Computed values

| crystal | symmetry | case | functional | minimum optical phonon frequency ω_min at the Γ point (imaginary modes negative) [cm^-1] |
|---|---|---|---|---|
| CdI2-type MgI2 | - | +0.8% (0001) biaxial strain | r²SCAN+D3(BJ) | 66.16 |
| rhombohedral Na2HCl | #166 | -1% (10-10) biaxial strain | PBEsol+D3(BJ) | 150.1 |
| AgHF2 | R-3m | - | SevenNet-0 (machine-learned potential) | 105.1 |
| orthorhombic YSc2N3 | #71 | - | DFT (PBE) | 119.6 |
| ZrNb2TiSi4 | Pmm2 | - | PET-OMAD-S (machine-learned potential) | -45.55 |
| trigonal ordered In0.5Ga0.5Sb | #156 | -1% (0001) biaxial strain | CHGNet 0.3.0 (machine-learned potential) | 22.57 |
| hexagonal ScGa3C3 | #187 | - | DFT (PBEsol) | 57.28 |
| In2GaAsSb2 | Imm2 | +2.4% biaxial strain in the (010) plane | DFT (PBEsol) | 41.91 |